Simulation summary

* splitting of adsorbed AlI3 into adsorbed AlI2 and one iodine adatom on the Al-terminated (001) face of theta-phase CuAl2 precovered with chlorine at an areal density of 8.2 atoms/nm², cell cross-section 1.46 nm^2: harmonic transition-state theory on optB88-vdW//rev-vdW-DF2 (remark: the same calculation in rev-vdW-DF2 missed its lab check on clean surfaces' barriers; the surface itself rearranges; the layer rearranges into a higher form than its reference, and a lower one may exist; may be too fast, as any rise to the separated fragments isn't counted) log10 of the forward rate constant in s⁻¹ at 200 °C 2.3, log10 of the forward rate constant in s⁻¹ at 300 °C 4.2, log10 of the forward rate constant in s⁻¹ at 400 °C 5.4
* a bilayer of GaSe-type GaInSe2 (Se-In-Ga-Se from the bottom) on SnSe2 midway between AbC AccA and AbC BaaB stacking, sites lettered from the bottom, anions in capitals, strained to a common lattice: optB86b-vdW (remark: not checked against measurements) electrostatic potential of the top vacuum region relative to the bottom one 285.1 mV
* gaseous PH2(OSiMe3), name: (trimethylsiloxy)phosphine: binary-encounter-Bethe (BEB) theory on G0W0 levels//ωB97X-D3(BJ) (remark: not checked against measurements) total cross section for ionization by electron impact at 70 eV 18.6 Å², total cross section for ionization by electron impact at 100 eV 17.9 Å², total cross section for ionization by electron impact at 200 eV 14.0 Å², total cross section for ionization by electron impact at 500 eV 8.07 Å², total cross section for ionization by electron impact at 1000 eV 4.86 Å²
* Ta3N5 (amorphous), one triplet O2 molecule, most favorable site in one cell, center to nearest glass atom 2.32 Å before insertion, shortest contact after insertion 2.23 Å for O–Ta: r2SCAN+rVV10 (remark: not checked against measurements; a learned potential made the glass; bonds of the glass change; the search can miss sites where the gas takes an electron or reacts; for the intact gas, which may also react with the glass; the gas is partly an ion, which semilocal DFT favours; some of the gas's spin passes to the glass) incorporation energy relative to the isolated gas species (negative if bound) -0.04 eV, E_sol(with ZPE) − E_sol(without ZPE) 0.06 eV
* ordered Hf0.5Zr0.5O2 in Pc, complex formed by substitutional lanthanum on the zirconium site and substitutional fluorine on the oxygen site, polar orthorhombic phase, Hf and Zr in alternate (001) planes, charge -1, spin 1/2, on the O site with 1 Hf and 2 Zr at a mean 2.11 Å, about C1 symmetry, nucleus: La with 7 O at 2.21 to 2.91 Å and 1 F at 2.45 Å, part of the defect, 4.02 Å from the atom with the most spin: r2SCAN on HSE06 geometries (remark: this charge is never the stable one) spin density integrated over the atom's Voronoi cell 0.002 electrons
* B-Ta2O5, substitutional iron on the tantalum site: r²SCAN m_loc(Fe), q = 0, PAW-sphere projection 2.24 Bohr magnetons, m_loc(Fe), q = -1, PAW-sphere projection 3.26 Bohr magnetons, m_loc(Fe), q = -2, PAW-sphere projection 4.10 Bohr magnetons, m_loc(Fe), q = -3, PAW-sphere projection 3.67 Bohr magnetons
* amorphous WO3, reaction W-O + HBr → W-Br + H-O of one molecule with one W-O bond, mean over 2 typical bonds: PBE0-D3(BJ) on r2SCAN+rVV10 geometries (remark: barely checked against measurements; a learned potential made the glass; its cells are open ones, with large voids; probably about 0.2 eV too low, to judge by coupled cluster on molecules; the search is unsure in glasses with a metal; many such bonds gave no path; at some sites the attacked bond doesn't fully break) transition-state energy relative to the gas-phase molecule and pristine glass 0.52 eV
* an extra Ir atom in amorphous GeSe2, charge 0, mean over cells' lowest sites: r²SCAN (remark: this method missed its lab check; a learned potential made the glass; the guest binds to a flaw of the glass in some cells) minimum interatomic distance to Ir 2.38 Å
* AlN, complex formed by the nitrogen self-interstitial and substitutional scandium on the aluminum site, charge -3, Cs symmetry, local vibrational mode: the highest of 3, mostly of atoms other than the defect's N: RPBE at r2SCAN's lattice vibrational wavenumber in the harmonic approximation using a cell with 72 sites and a single k point 1052 cm⁻¹
* a-InZnO (In:Zn = 1:5), O atom (bonded to 1 In and 3 Zn at 1.92 to 2.08 Å), no defects, quench #5: r2SCAN with semicore states (remark: such values missed their lab check; a learned potential made the glass) C_Q(¹⁷O) 1.54 MHz
* dissociation of adsorbed Al(CH3)2Cl into Al(CH3)2* and Cl* on the Al/Sc-terminated (111) surface of Al3Sc at a Cp precoverage of 3.0 nm⁻², cell cross-section 2.03 nm^2: harmonic transition-state theory on r2SCAN+rVV10//rev-vdW-DF2 (remark: the same calculation in rev-vdW-DF2 missed its lab check on clean surfaces' barriers; the surface itself rearranges; the saddle has no imaginary mode on a rigid slab; may include a further rebuilding of the surface; may be too fast, as any rise to the separated fragments isn't counted) log10 of the forward rate constant in s⁻¹ at 200 °C 9.1, log10 of the forward rate constant in s⁻¹ at 300 °C 9.7, log10 of the forward rate constant in s⁻¹ at 400 °C 10.1
* α-cristobalite SiO2(101) surface with 4.9 single silanol groups per nm², band of the Ga-O stretch of O bonded to Ga and Hf (mixed with the bend of OH bonded to Hf; the lower in wavenumber of 2 such; 2 modes per cell) at the reacting site after the step Hf-O-H* + GaMe3 → Hf-O-GaMe2* + CH4 (earlier: HfCl4 binds at O-H and loses Cl as HCl, then H2O replaces the grafted group's Cl with OH, releasing HCl (three times)), supercell cross-section 1.6 nm²: r2SCAN+rVV10 (remark: not checked against measurements; the product may have lower forms; less sure, as it couples to atoms that were held) out-of-plane IR intensity per cell 79 km/mol
* Ge(111), with one H on each top Ge atom, after replacing 7.2 H per nm² by Cl, reaction H(surface) + HCl(g) → Cl(surface) + H2(g), 1.25 nm² cell: HSE06//r2SCAN+rVV10 (remark: r2SCAN+rVV10 missed its lab check on metals) mean energy change of the reaction on going from zero to this coverage -0.40 eV, average reaction energy from 4.8 per nm² to this coverage -0.28 eV
* dissociation of adsorbed SiH3Cl into SiH2Cl* and H* on the Co/Si-terminated (100) surface of CoSi at a Cp precoverage of 1.9 nm⁻², cell cross-section 1.56 nm^2: harmonic transition-state theory on RPBE//rev-vdW-DF2 log10(k_rev/s⁻¹) at 300 °C, per site at unit coverages 8.4, base-10 logarithm of the reaction probability per incident gas molecule at 300 °C, if not blocked by the layer -0.5
* Mo-site Cu at the commensurate MoSi2(110)/TaN(0001) heterointerface, with tetragonal MoSi2 and Ta-terminated TaN of WC type, one solute atom per 0.71 nm², with TaN strained 2.8% and 2.5% to fit a 4:9 surface-cell match at 0.1° rotation: r²SCAN (remark: not checked against measurements; an idealized interface, with no sites tried inside the TaN; the host has moments that may be an artifact; the conductor would break within itself first) surface segregation energy from a substitutional site in bulk MoSi2 to the TaN fracture surface (negative if favorable) -1.96 eV
* a-InGaO (In:Ga = 2:1), O atom (of those within 4 Å) whose 1s level changes most at an O vacancy (charge +2): r2SCAN with half a core hole (remark: such values missed their lab check; a learned potential made the glass; some sites aren't minima in HSE06; some sites include a lasting rearrangement of the glass) ⟨E_onset⟩ of the O K edge (mean of 5 sites coordinated to 3 In, σ_abs = 0.25 Mb, broadening 1 eV, aligned to exp. ZnO peak) 531.10 eV, O K-edge absorption onset averaged over the 6 sites bonded to 3 In and 1 Ga (0.25 Mb threshold, 1 eV broadening, calibrated to the measured ZnO peak) 531.48 eV, O K-edge absorption onset averaged over the 4 sites bonded to 1 In and 2 Ga (0.25 Mb threshold, 1 eV broadening, calibrated to the measured ZnO peak) 532.42 eV, E_centroid (O K-edge XAS, 528–548 eV, 1 eV broadening, calibrated to expt. ZnO peak, avg. of 35 sites) 538.67 eV, normalized first moment of the O K-edge XAS over 528–548 eV (1 eV broadening, energy axis aligned to the experimental ZnO peak, lowest of 35 sites) 537.95 eV, highest of 35 site-resolved oxygen K-edge absorption centroids (taken from 528 to 548 eV, spectra broadened by 1 eV and calibrated to the experimental ZnO peak) 539.35 eV
* rhombohedral BaTiO3 in R3m, Pd on Ba's site: G0W0 from r2SCAN + r2SCAN relaxation energies (remark: less sure for a partly filled d or f shell; the host's gap is unsure; a doubtful quasiparticle; not converged with the cell's size; not checked against measurements) E(2−/−) - E_VBM 3.77 eV
* amorphous indium gallium zinc oxide with an atomic ratio of In:Ga:Zn = 3:2:1, O atom (neighbours Ga at 1.82 Å (which has 4 O), In at 2.11 Å (5 O), In at 2.12 Å (6 O); 2.75 Å from the defect) at an O vacancy (charge +2; the missing O was bonded to 1 In and 2 Ga; nearest metals In at 2.2 Å, Ga at 2.4 Å, Ga at 3.2 Å, In at 3.7 Å and Ga at 3.8 Å): HSE06 ΔSCF on r2SCAN geometries (remark: not checked against measurements; a learned potential made the glass; without the cell's charged background, about 0.2 eV higher per unit of positive charge) XPS chemical shift ΔEb of the O 1s level relative to its mean in the defect-free film 0.02 eV
* zircon (ZrSiO4), substitutional selenium on the oxygen site, Δμi = 0 for all elements, relative to the elemental phases: HSE (remark: not checked against measurements) defect formation energy at mid-gap 6.96 eV, favored charge state for the Fermi level at the gap center 0.00 e, defect formation energy at the valence band maximum (q = +4) -1.54 eV, defect formation energy at the valence band maximum (q = +3) 0.54 eV, defect formation energy at the valence band maximum (q = +2) 2.68 eV, defect formation energy at the valence band maximum (q = 0) 6.96 eV
* cyclo[CH2CH2CH2CHCH] adsorbed on Al-terminated NiAl(100): r2SCAN+rVV10//rev-vdW-DF2 (remark: the same calculation in rev-vdW-DF2 missed its lab check on binding energies) adsorption free energy in the harmonic approximation at 200 °C and 10 Pa -0.61 eV, adsorption free energy in the harmonic approximation at 300 °C and 10 Pa -0.33 eV, adsorption free energy in the harmonic approximation at 400 °C and 10 Pa -0.06 eV
* amorphous indium gallium zinc oxide with an atomic ratio of In:Ga:Zn = 2:3:1, O atom (bonded to 2 In and 1 Ga; 3.14 Å from the defect) at an O vacancy (charge +2; the missing O was bonded to 1 In and 2 Ga; nearest metals Ga at 2.0 Å, In at 2.0 Å, Ga at 3.0 Å, Ga at 3.1 Å and Ga at 3.5 Å): r²SCAN (remark: not checked against measurements; a learned potential made the glass; without the cell's charged background, about 0.2 eV higher per unit of positive charge; with the core hole its sign may differ) initial-state oxygen 1s core-electron binding energy minus its mean value in the film without defects -0.14 eV, initial-state ΔBE(O 1s) vs. the same atom without the defect 0.23 eV
* amorphous indium gallium zinc oxide with an atomic ratio of In:Ga:Zn = 1:2:1, Ga atom (bonded to 4 O; 2.70 Å from the defect) at an O vacancy holding one H (charge +1; as H on metal; the missing O was bonded to 2 Ga and 1 Zn; nearest metals Ga at 1.6 Å, Zn at 2.6 Å, Ga at 2.7 Å, Ga at 2.9 Å and Ga at 3.1 Å): r²SCAN (remark: such values missed their lab check; a learned potential made the glass) ⁷¹Ga QCC (C_Q) 28.0 MHz, ηQ 0.26
* reactant adduct in the vapor-phase protolysis step Hf(OH)Cl3 + H2O → Hf(OH)2Cl2 + HCl, singlet state: PBE0-D3(BJ)//ωB97X-D3(BJ) (remark: not checked against measurements) H(298 K) − ΣH(free reactants, 298 K) -61.4 kJ/mol
* AlAs:Te (F-43m, [Te] = 1.4×10²¹ cm⁻³, 6.25% of the As sublattice), neutral dopants in a periodic supercell, undoped r2SCAN lattice parameters, without SOC: LAK on r2SCAN geometries (remark: not checked against measurements) EF − EC 0.424 eV